Simulation summary

formula	symmetry	method	remark	result
SrAlTaO$_5$	C2/c, no. 15	DFT (r2SCAN)	-	elongation of the crystal's equilibrium form 1.04; flatness of the crystal's equilibrium form 1.18; surface area fraction of the dominant form on the equilibrium crystal shape 21 %; average surface energy of the equilibrium crystal shape 1.29 J/m^2; formation energy of a 5-nanometer particle -3.183 eV atom⁻¹; sphericity of the Wulff shape 0.93
La$_2$Si$_5$	Cmmm, no. 65	r2SCAN+rVV10	with most of the surface rearranged	elongation of the crystal's equilibrium form 1.06; flatness of the crystal's equilibrium form 1.028; average surface energy of the equilibrium crystal shape 0.89 J/m^2; formation energy of a 5-nanometer particle -0.251 eV atom⁻¹; sphericity of the Wulff shape 0.94
Sc5Te8	C2/m	r2SCAN+rVV10	-	elongation of the crystal's equilibrium form 1.11; flatness of the crystal's equilibrium form 1.03; surface area fraction of the dominant form on the equilibrium crystal shape 43 %; average surface energy of the equilibrium crystal shape 0.54 J/m^2; formation energy of a 5-nanometer particle -1.225 eV atom⁻¹; sphericity of the Wulff shape 0.92
GdNb$_2$O$_6$	P$\bar{1}$, no. 2	r2SCAN+rVV10	-	elongation of the crystal's equilibrium form 1.3; flatness of the crystal's equilibrium form 1.03; surface area fraction of the dominant form on the equilibrium crystal shape 19 %; average surface energy of the equilibrium crystal shape 1.05 J/m^2; formation energy of a 5-nanometer particle -3.036 eV atom⁻¹; sphericity of the Wulff shape 0.903
Zr$_5$C$_3$Bi$_2$	R$\bar{3}$m, no. 166	DFT (r2SCAN)	-	elongation of the crystal's equilibrium form 1; flatness of the crystal's equilibrium form 1.26; surface area fraction of the dominant form on the equilibrium crystal shape 44 %; average surface energy of the equilibrium crystal shape 1.348 J/m^2; formation energy of a 5-nanometer particle -0.621 eV atom⁻¹; sphericity of the Wulff shape 0.91
Hf$_3$InN	Cmcm, no. 63	DFT (r2SCAN)	-	elongation of the crystal's equilibrium form 1.01; flatness of the crystal's equilibrium form 1.074; surface area fraction of the dominant form on the equilibrium crystal shape 30 %; average surface energy of the equilibrium crystal shape 1.87 J/m^2; formation energy of a 5-nanometer particle -0.700 eV atom⁻¹; sphericity of the Wulff shape 0.94
Hg$_4$CdTe$_4$Se	I$\bar{4}$, no. 82	r2SCAN+rVV10	-	elongation of the crystal's equilibrium form 1.153; flatness of the crystal's equilibrium form 1; surface area fraction of the dominant form on the equilibrium crystal shape 55 %; average surface energy of the equilibrium crystal shape 0.28 J/m^2; formation energy of a 5-nanometer particle -0.163 eV atom⁻¹; sphericity of the Wulff shape 0.92
AgHg$_2$InTe$_4$	I$\bar{4}$2m, no. 121	r2SCAN+rVV10	-	elongation of the crystal's equilibrium form 1; flatness of the crystal's equilibrium form 1.316; surface area fraction of the dominant form on the equilibrium crystal shape 37 %; average surface energy of the equilibrium crystal shape 0.30 J/m^2; formation energy of a 5-nanometer particle -0.158 eV atom⁻¹; sphericity of the Wulff shape 0.90
cuprite dicopper oxide	-	r2SCAN+U	with most of the surface rearranged	elongation of the crystal's equilibrium form 1; flatness of the crystal's equilibrium form 1; average surface energy of the equilibrium crystal shape 0.84 J/m^2; formation energy of a 5-nanometer particle -0.489 eV atom⁻¹; sphericity of the Wulff shape 0.949
Ta$_4$FeGa	P4/mcc, no. 124	DFT (r2SCAN)	-	elongation of the crystal's equilibrium form 1.05; flatness of the crystal's equilibrium form 1; average surface energy of the equilibrium crystal shape 2.619 J/m^2; formation energy of a 5-nanometer particle 0.169 eV atom⁻¹; sphericity of the Wulff shape 0.97
scandium(III) fluoride	P6/mmm, no. 191	r2SCAN+rVV10	with most of the surface rearranged	elongation of the crystal's equilibrium form 2.139; flatness of the crystal's equilibrium form 1; surface area fraction of the dominant form on the equilibrium crystal shape 80 %; average surface energy of the equilibrium crystal shape 0.46 J/m^2; formation energy of a 5-nanometer particle -4.184 eV atom⁻¹; sphericity of the Wulff shape 0.81
Zr$_2$TiC$_2$	C2/m, no. 12	DFT (r2SCAN)	-	elongation of the crystal's equilibrium form 1.09; flatness of the crystal's equilibrium form 1.03; surface area fraction of the dominant form on the equilibrium crystal shape 34 %; average surface energy of the equilibrium crystal shape 1.89 J/m^2; formation energy of a 5-nanometer particle -0.583 eV atom⁻¹; sphericity of the Wulff shape 0.85
Zr$_5$Ga$_3$	P6$_3$/mcm, no. 193	r2SCAN+rVV10	-	elongation of the crystal's equilibrium form 1; flatness of the crystal's equilibrium form 1.12; surface area fraction of the dominant form on the equilibrium crystal shape 34 %; average surface energy of the equilibrium crystal shape 2.018 J/m^2; formation energy of a 5-nanometer particle -0.278 eV atom⁻¹; sphericity of the Wulff shape 0.98
Hf$_3$Tc$_2$In	P4/mmm, no. 123	DFT (r2SCAN)	-	elongation of the crystal's equilibrium form 1; flatness of the crystal's equilibrium form 1.429; surface area fraction of the dominant form on the equilibrium crystal shape 29 %; average surface energy of the equilibrium crystal shape 2.00 J/m^2; formation energy of a 5-nanometer particle -0.203 eV atom⁻¹; sphericity of the Wulff shape 0.93
Sc$_7$Ge$_2$Te$_2$	Imm2, no. 44	r2SCAN+rVV10	-	elongation of the crystal's equilibrium form 1.24; flatness of the crystal's equilibrium form 1.082; surface area fraction of the dominant form on the equilibrium crystal shape 23 %; average surface energy of the equilibrium crystal shape 1.14 J/m^2; formation energy of a 5-nanometer particle -0.733 eV atom⁻¹; sphericity of the Wulff shape 0.95
YCo$_2$GaC	Cmcm, no. 63	DFT (r2SCAN)	-	elongation of the crystal's equilibrium form 1.16; flatness of the crystal's equilibrium form 1.002; average surface energy of the equilibrium crystal shape 1.80 J/m^2; formation energy of a 5-nanometer particle -0.152 eV atom⁻¹; sphericity of the Wulff shape 0.94
barium lead oxide	Pnma, no. 62	r2SCAN+rVV10	-	elongation of the crystal's equilibrium form 1.67; flatness of the crystal's equilibrium form 1.018; average surface energy of the equilibrium crystal shape 0.81 J/m^2; formation energy of a 5-nanometer particle -1.758 eV atom⁻¹; sphericity of the Wulff shape 0.91
Hf$_3$Si$_2$	P4/mbm, no. 127	DFT (r2SCAN)	-	elongation of the crystal's equilibrium form 1; flatness of the crystal's equilibrium form 1.02; average surface energy of the equilibrium crystal shape 2.183 J/m^2; formation energy of a 5-nanometer particle -0.539 eV atom⁻¹; sphericity of the Wulff shape 0.96
Ti3SiN2	P63/mmc	DFT (r2SCAN)	-	elongation of the crystal's equilibrium form 1.65; flatness of the crystal's equilibrium form 1; surface area fraction of the dominant form on the equilibrium crystal shape 52 %; average surface energy of the equilibrium crystal shape 1.93 J/m^2; formation energy of a 5-nanometer particle -1.339 eV atom⁻¹; sphericity of the Wulff shape 0.91
Hf$_3$Al	P6$_3$/mmc, no. 194	r2SCAN+rVV10	-	elongation of the crystal's equilibrium form 1.01; flatness of the crystal's equilibrium form 1; surface area fraction of the dominant form on the equilibrium crystal shape 44 %; average surface energy of the equilibrium crystal shape 2.23 J/m^2; formation energy of a 5-nanometer particle 0.105 eV atom⁻¹; sphericity of the Wulff shape 0.96
langasite-type Ba$_3$Fe$_3$TaSi$_2$O$_{14}$	-	r2SCAN+U	-	elongation of the crystal's equilibrium form 1.19; flatness of the crystal's equilibrium form 1; average surface energy of the equilibrium crystal shape 1.01 J/m^2; formation energy of a 5-nanometer particle -2.701 eV atom⁻¹
YCoGe	Pnma, no. 62	DFT (r2SCAN)	-	elongation of the crystal's equilibrium form 1.27; flatness of the crystal's equilibrium form 1.061; average surface energy of the equilibrium crystal shape 1.31 J/m^2; formation energy of a 5-nanometer particle -0.441 eV atom⁻¹; sphericity of the Wulff shape 0.92
Zr$_3$Bi	I$\bar{4}$, no. 82	DFT (r2SCAN)	-	elongation of the crystal's equilibrium form 1; flatness of the crystal's equilibrium form 1.024; surface area fraction of the dominant form on the equilibrium crystal shape 31 %; average surface energy of the equilibrium crystal shape 1.33 J/m^2; formation energy of a 5-nanometer particle -0.073 eV atom⁻¹; sphericity of the Wulff shape 0.96
Pr$_4$HgSe$_3$	I4/mmm, no. 139	r2SCAN+rVV10	-	elongation of the crystal's equilibrium form 1.02; flatness of the crystal's equilibrium form 1; average surface energy of the equilibrium crystal shape 0.81 J/m^2; formation energy of a 5-nanometer particle -1.566 eV atom⁻¹
karrooite (MgTi2O5)	Cmcm	DFT (r2SCAN)	-	elongation of the crystal's equilibrium form 1.14; flatness of the crystal's equilibrium form 1; surface area fraction of the dominant form on the equilibrium crystal shape 51 %; average surface energy of the equilibrium crystal shape 0.894 J/m^2; formation energy of a 5-nanometer particle -3.186 eV atom⁻¹; sphericity of the Wulff shape 0.86
Mg$_2$HgZnS$_4$	I$\bar{4}$2m, no. 121	DFT (r2SCAN)	-	elongation of the crystal's equilibrium form 1; flatness of the crystal's equilibrium form 1.02; surface area fraction of the dominant form on the equilibrium crystal shape 65 %; average surface energy of the equilibrium crystal shape 0.529 J/m^2; formation energy of a 5-nanometer particle -1.016 eV atom⁻¹; sphericity of the Wulff shape 0.91
Co$_{21}$B$_6$Sb$_2$	Fm$\bar{3}$m, no. 225	DFT (r2SCAN)	-	elongation of the crystal's equilibrium form 1; flatness of the crystal's equilibrium form 1; average surface energy of the equilibrium crystal shape 2.02 J/m^2; formation energy of a 5-nanometer particle 0.080 eV atom⁻¹; sphericity of the Wulff shape 0.93
TlAs	C2/m, no. 12	r2SCAN+rVV10	-	elongation of the crystal's equilibrium form 1.09; flatness of the crystal's equilibrium form 1.4; surface area fraction of the dominant form on the equilibrium crystal shape 28 %; average surface energy of the equilibrium crystal shape 0.353 J/m^2; formation energy of a 5-nanometer particle 0.077 eV atom⁻¹; sphericity of the Wulff shape 0.90
Nd$_4$InSe$_3$	I4/mmm, no. 139	DFT (r2SCAN)	-	elongation of the crystal's equilibrium form 1.04; flatness of the crystal's equilibrium form 1; average surface energy of the equilibrium crystal shape 0.62 J/m^2; formation energy of a 5-nanometer particle -1.596 eV atom⁻¹; sphericity of the Wulff shape 0.81; contribution of {001} to the surface area of the equilibrium crystal shape (ECS) 32.4 %
LaThCo4	Pmmm	DFT (r2SCAN)	-	elongation of the crystal's equilibrium form 1.02; flatness of the crystal's equilibrium form 1.079; average surface energy of the equilibrium crystal shape 1.33 J/m^2; formation energy of a 5-nanometer particle 0.175 eV atom⁻¹; sphericity of the Wulff shape 0.93
Sc5S2	C2/c	DFT (r2SCAN)	-	elongation of the crystal's equilibrium form 1.09; flatness of the crystal's equilibrium form 1.03; surface area fraction of the dominant form on the equilibrium crystal shape 13 %; average surface energy of the equilibrium crystal shape 1.163 J/m^2; formation energy of a 5-nanometer particle -0.935 eV atom⁻¹; sphericity of the Wulff shape 0.96
Mg$_3$Pd$_4$Si	I4/mmm, no. 139	r2SCAN+rVV10	-	elongation of the crystal's equilibrium form 1.02; flatness of the crystal's equilibrium form 1; average surface energy of the equilibrium crystal shape 1.366 J/m^2; formation energy of a 5-nanometer particle -0.506 eV atom⁻¹; sphericity of the Wulff shape 0.93